Formula; Space group; Case; Theory; Remark; Result
ZnRaPF; P4/nmm; -; DFT (PBEsol); -; "elastic tensor component C13 41.39 GPa; elastic tensor component C33 86.88 GPa; elastic tensor component C44 34.56 GPa; Poisson's ratio νH in the Hill approximation 0.271"
Hg2ZnS3; Cmc21; (100) surface, 6.0 Å film; rMS-RPBEl; -; theoretical E_gap 1.85 eV
wolframite-type magnesium molybdate; -; Si on the O site (next to 1 Mg and 2 Mo), on 1 of 16 sublattice sites; vdW-DF-cx; -; "M_tot per cell 0.000 μ_B; maximum local spin moment 0.526 μ_B"
GaIn₄PSb₄; Cm; -; DFT (r2SCAN); -; "unit-cell parameter a 14.88 Å; lattice constant b 4.483 Å; lattice parameter c 10.98 Å"
GaInCo₂Ir₂Hf₂; P-4m2; neutral Ir-on-Hf antisite (site 1 of 2), 32-atom supercell; DFT (r2SCAN); -; "N(E) within ~0.4 eV of EF 0.347 states/eV per atom; spin polarization around the Fermi energy 33.09 %; M_tot per cell 10.72 μ_B; maximum local spin moment 1.558 μ_B"
CdPbSTe; Pmm2; neutral Cd monovacancy, 32-atom simulation cell, with respect to the elemental phases; r²SCAN+rVV10; doubtful: a reported test of magnetic order or of stability may not show what is said of it; defect formation energy 1.03 eV
AgMg₃Ba₂; R-3m; Sr on the Ba site, on 1 of 8 sublattice sites; hybrid DFT (HSE06); -; N(E) within ~0.4 eV of EF 0.741 states/eV per atom
AuBi; P63/mmc; (10-10) surface, 7.9 Å film; DFT (PBEsol); -; E_surf 0.51 J/m2
(100) Pb₂AgClBr₄ surface; C2/m; 5.9 Å thin film; hybrid DFT (HSE06); -; theoretical min. direct gap 3.046 eV
Al₃PdSc₃Si₂; P31m; Sn on the Si site, on 1 of 6 sublattice sites; DFT (LDA); doubtful: the average over energy may be far from the value at the Fermi level itself, and can even change the other way; N(E) within ~0.4 eV of EF 0.439 states/eV per atom
Co2Al3; I4/mmm; (001) surface, 14.1 Å film; DFT (LDA); -; "N(E) within ~0.2 eV of EF 0.410 states/eV per atom; spin polarization around the Fermi energy 29.27 %; maximum local spin moment 0.623 μ_B"
(100) Zn₅Ag₄ surface; I4/mmm; 8.2 Å thin film; DFT (PBEsol); -; theoretical E_gap 0.00 eV
SnZrHf₂S₈; C2/m; 2D slab, 1L; BEEF-vdW; -; ionization potential 6.89 eV
spinel cadmium indate; Fd-3m; -; MACE-MPA-0 (machine-learned potential); -; "longitudinal sound speed in the polycrystalline material 5.248 km s⁻¹; vt (polycrystal) 2.559 km s⁻¹; Debye temperature from elastic constants 351.3 K"
Z-phase CrNbN; -; -; r²SCAN-L; -; N(E) within ~0.2 eV of EF 0.398 states/eV per atom
InCu3Ga4O8; Pmm2; neutral Cu vacancy (site 2 of 3), 32-atom cell, from the pure elements; PET-OMAD-S (machine-learned potential); -; defect formation energy 0.28 eV
Ni3RhAl8; Pm-3m; -; DFT (r2SCAN); -; theoretical E_gap 0.00 eV
PtPdCaGe₂; I-4m2; -; DFT (PBEsol); -; V/N 18.5 Å³/atom
(0001) Zn₃YMg₃ surface; P6₃/m; 11.4 Å thin film; r²SCAN+D3(BJ)-ATM; -; E_surf 1.20 J/m2
ZnIrCrTi; F-43m; -; DFT (PBEsol); -; ΔEf -0.35 eV atom⁻¹
Ga₂Sc₃N₅; -; film, in (001) orientation,, ≈8-Å-thick layer, film plane {110} in the underlying cubic frame; DFT (PBEsol); -; vacuum work function 3.10 eV
HfLi3AuHg; P3m1; -; HISS; doubtful: the cell and its end members may not have kept one structure; ΔE_mix vs. C2/m HfAu₄Hg and C2/m HfLi₄Hg -240.6 meV/atom
Fe₂HfSr₃O₉; P-3m1; neutral Fe monovacancy, 45-atom simulation cell, with respect to the elemental phases; DFT (PBEsol); -; defect formation energy 5.48 eV
(110) La₅As₄Bi surface; I4/mmm; 12.4 Å thin film; DFT (PBEsol); -; theoretical E_gap 0.00 eV